Computed values

crystal, symmetry, system, theory, remark, volume per atom [A^3/atom]
SrCu3O4, Cmmm, -0.5% uniaxial strain along [010], PBEsol, doubtful, 13